{"compound": "AuPd4Sn", "space_group": "C2/m", "system": "(110) facet, 7.1 Å thin film", "method": "r2SCAN", "average nearest-neighbor distance ⟨dNN⟩ [Å]": 2.696, "extent of the slab's atomic coordinates along the surface normal [Å]": 5.652, "shortest interatomic distance d_min [Å]": 2.640}
{"compound": "Br6Ge2Pb", "space_group": "C2/m", "system": "two-dimensional structure, 3 ML", "method": "r²SCAN+rVV10", "average nearest-neighbor distance ⟨dNN⟩ [Å]": 2.823, "vertical distance between the top and bottom atoms [Å]": 16.27, "average layer-to-layer distance [Å]": 6.377}
{"compound": "K3NiO2", "space_group": "P42/mnm", "system": "(100) facet, 6.0 Å thin film", "method": "r2SCAN", "average nearest-neighbor distance ⟨dNN⟩ [Å]": 2.130, "extent of the slab's atomic coordinates along the surface normal [Å]": 4.518, "shortest interatomic distance d_min [Å]": 1.711}
{"compound": "VCrMnSi", "space_group": "F-43m", "system": "(110) surface, 6.0 Å film", "method": "r2SCAN", "remark": "doubtful", "average nearest-neighbor distance ⟨dNN⟩ [Å]": 2.469, "extent of the slab's atomic coordinates along the surface normal [Å]": 4.242, "shortest interatomic distance d_min [Å]": 2.459}
{"compound": "Ag3BaY2", "system": "(110) surface slab, thickness t ≈ 8 Å (ordered-cell indices), Eu substitution at the outermost Ba sites", "method": "PBEsol", "average nearest-neighbor distance ⟨dNN⟩ [Å]": 3.027, "vertical distance between the top and bottom atoms [Å]": 5.359, "shortest interatomic distance between a substituted site and the remainder of the film [Å]": 3.428}
{"compound": "Pt5Ni", "system": "(010) film, about 12 Å thick, with Cu for the outermost Pt", "method": "PBEsol", "average nearest-neighbor distance ⟨dNN⟩ [Å]": 2.558, "vertical distance between the top and bottom atoms [Å]": 8.997, "shortest interatomic distance between a substituted site and the remainder of the film [Å]": 2.491}
{"compound": "CSiV3", "space_group": "Pnma", "system": "(001) facet, 16.7 Å thin film", "method": "r2SCAN", "average nearest-neighbor distance ⟨dNN⟩ [Å]": 2.082, "extent of the slab's atomic coordinates along the surface normal [Å]": 15.47, "shortest interatomic distance d_min [Å]": 1.915}
{"compound": "O2Ti", "system": "(001) surface slab, thickness ~7 Å, Ta replacing the outermost Ti atoms", "method": "PBEsol", "average nearest-neighbor distance ⟨dNN⟩ [Å]": 1.900, "vertical distance between the top and bottom atoms [Å]": 6.051, "shortest interatomic distance between a substituted site and the remainder of the film [Å]": 1.872}
{"compound": "MnGa2O4", "space_group": "C2/m", "system": "(110) surface, 5.7 Å film", "method": "HSE06", "remark": "not the ground state", "average nearest-neighbor distance ⟨dNN⟩ [Å]": 1.857, "extent of the slab's atomic coordinates along the surface normal [Å]": 4.487, "shortest interatomic distance d_min [Å]": 1.783}
{"compound": "PtSi2Zr2", "space_group": "P4/mbm", "system": "(100) facet, 12.7 Å thin film", "method": "r2SCAN", "average nearest-neighbor distance ⟨dNN⟩ [Å]": 2.553, "extent of the slab's atomic coordinates along the surface normal [Å]": 11.59, "shortest interatomic distance d_min [Å]": 2.367}
{"compound": "La3Ni2RhSn3", "system": "(10-10) surface slab, thickness t ≈ 13 Å (ordered-cell indices), Y substitution at the outermost La sites", "method": "PBEsol", "average nearest-neighbor distance ⟨dNN⟩ [Å]": 2.748, "vertical distance between the top and bottom atoms [Å]": 11.00, "shortest interatomic distance between a substituted site and the remainder of the film [Å]": 2.724}
{"compound": "As3Ga2In", "space_group": "C2", "system": "(100) facet, 18.4 Å thin film", "method": "HSE06", "average nearest-neighbor distance ⟨dNN⟩ [Å]": 2.482, "extent of the slab's atomic coordinates along the surface normal [Å]": 16.89, "shortest interatomic distance d_min [Å]": 2.417}
{"compound": "AuSbSrTe3", "space_group": "P21/m", "system": "(010) facet, 11.0 Å thin film", "method": "HSE06", "average nearest-neighbor distance ⟨dNN⟩ [Å]": 2.850, "extent of the slab's atomic coordinates along the surface normal [Å]": 10.05, "shortest interatomic distance d_min [Å]": 2.662}
{"compound": "MgPd2Ga", "space_group": "Fm-3m", "system": "(110) surface, 4.4 Å film", "method": "r2SCAN", "average nearest-neighbor distance ⟨dNN⟩ [Å]": 2.623, "extent of the slab's atomic coordinates along the surface normal [Å]": 2.714, "shortest interatomic distance d_min [Å]": 2.600}
{"compound": "ordered Ga0.5Al0.5As0.5Sb0.5", "space_group": "R3m", "system": "(11-20) facet, 6.3 Å thin film", "method": "r2SCAN", "average nearest-neighbor distance ⟨dNN⟩ [Å]": 2.520, "extent of the slab's atomic coordinates along the surface normal [Å]": 4.939, "shortest interatomic distance d_min [Å]": 2.420}
{"compound": "AuBa2Cu", "space_group": "Amm2", "system": "(010) facet, 6.8 Å thin film", "method": "PBEsol", "average nearest-neighbor distance ⟨dNN⟩ [Å]": 2.957, "extent of the slab's atomic coordinates along the surface normal [Å]": 4.336, "shortest interatomic distance d_min [Å]": 2.637}